Computed values

Task: estimate the rev-vdW-DF2 result for CsCl-type FeAl (+1.6% (111) biaxial strain, out-of-plane dimension fixed).
Answer: net moment 0.33 μB per atom

Task: estimate the HSEsol result for tetragonal HfMn2Sb2 [I4/mmm, #139].
Answer: net moment 1.53 μB per atom

Task: estimate the HSE06 hybrid DFT result for tetragonal Fe3CoPd2Ni6 [P4mm, #99].
Answer: net moment 1.46 μB per atom

Task: estimate the r2SCAN meta-GGA result for orthorhombic NiTiSb2O8 [Cmmm, #65].
Answer: net moment 0.17 μB per atom

Q: What does DFT (PBEsol) give for cubic HfMnRhCo [F-43m, #216]?
A: The net moment is 1.21 μB per atom.

Task: estimate the DFT (PBEsol) result for rutile VO2 [P42/mnm, #136] ([110]–[001] shear strain: +2.25%).
Answer: net moment 0.33 μB per atom

Task: estimate the r2SCAN meta-GGA result for rhombohedral ZnVO3 [R-3, #148].
Answer: net moment 0.20 μB per atom

Q: What does r2SCAN+D3(BJ) give for triclinic C6H12CuN2O8 [P-1, #2]?
A: The net moment is 0.03 μB per atom.

Task: estimate the r2SCAN meta-GGA result for MnCo2Zn [R-3m] (remark: not the ground state; doubtful).
Answer: net moment 0.00 μB per atom

Task: estimate the OFR2 result for tetragonal W2FeB2 [P4/mbm, #127].
Answer: net moment 0.37 μB per atom

Q: What does r2SCAN meta-GGA give for tetragonal Ru4FeAl3 [P4/mmm, #123] (-1.5% axial strain in the [001] direction)?
A: The net moment is 0.00 μB per atom.

Q: What does r2SCAN meta-GGA give for tetragonal Mn3CoNi4 [I4/mmm, #139] (in the Mn3PtNi4 lattice)?
A: The net moment is 1.89 μB per atom.

Task: estimate the DFT (PBEsol) result for tetragonal CrPt12Zn3 [P4/mmm, #123].
Answer: net moment 0.12 μB per atom

Q: What does LAK give for orthorhombic VAlF5 [Immm, #71]?
A: The net moment is 0.43 μB per atom.

Q: What does AM05 give for IrNi5 [P-62m] (at 16 GPa)?
A: The net moment is 0.59 μB per atom.

Q: What does rMS-RPBEl give for orthorhombic MnBAsO [Pmc21, #26] (P = 6 GPa)?
A: The net moment is 0.00 μB per atom.